DFT results

[HISS] Li3NpS4 in Fmmm (remark: doubtful): calculated band gap = 0.9 eV
[HISS] C6H16Al2Cl4N2 in P-1, +1% uniaxial strain along [010]: calculated direct band gap = 7.956 eV
[HSEsol] RuNi2Cu3 in Pm: density of states within about 0.2 eV of the Fermi energy = 0.482 states/eV per atom
[r²SCAN] Nb2NiAl3 in R-3m: ΔEf = -0.6 eV atom⁻¹
[rVV10] NbZr2Te3SSe2 in Cm: bulk modulus B = 33 GPa
[r²SCAN] ordered Zr0.5Ti0.5C in P-3m1: elastic stiffness constant C33 = 464.6 GPa, elastic stiffness constant C44 = 174.8 GPa, ν_VRH = 0.211, aggregate compressional wave velocity VP = 8.983 km/s, speed of sound (shear waves, polycrystal) = 5.434 km/s, Debye temperature derived from elastic moduli = 789.5 K
[rMS-RPBEl] UPtP2 in P4/nmm (remark: doubtful: it includes the strain energy of another functional's geometry): ΔEf = -0.7 eV atom⁻¹
[HSE06+D3(BJ)] HfTi2S6 in P-31m: calculated direct band gap = 1.603 eV
[HSE06+D3(BJ)] NdOI in P4/nmm: calculated band gap = 3.8 eV
[r²SCAN] Sc4RhCu3 in P4/mmm: bulk modulus B = 106 GPa
[r2SCAN+D3(BJ)] SnNbMo2S8 in P-6m2: density of states within about 0.4 eV of the Fermi energy = 0.222 states/eV per atom
[r²SCAN] MnCo15 in Pm-3m: calculated band gap = 0.0 eV